Computed values

Ti13Mo13Si2C24 [P1] (far pair) was studied in HISS (remark: doubtful: the cells may differ in a second way, such as a distortion that only some of them made, so their differences needn't come from the stated change), where its DOS within ~0.4 eV of E$_{F}$ equals 0.062 states/eV per atom.
Mg$_{3}$TiCoRh$_{3}$ [I2$_{1}$2$_{1}$2$_{1}$] was studied in r2SCAN, where its DOS within ~0.4 eV of E$_{F}$ equals 0.493 states/eV per atom and its E$_{mix}$ (ref. Mg$_{3}$TiRh$_{4}$ and Mg$_{3}$TiCo$_{4}$, both P4/mmm) equals 5.329 meV/atom.
A neutral Sn-on-Ir antisite in Sc3Ir2Sn [P4/mmm] (24-atom cell) was studied in HSE06, where its DOS within ~0.4 eV of E$_{F}$ equals 0.274 states/eV per atom.
Neutral N$_{\mathrm{i}}$ in Ag$_{14}$GaGe [Amm2] (periodic cell with 32 atoms) was studied in PBEsol, where its DOS within ~0.4 eV of E$_{F}$ equals 0.277 states/eV per atom.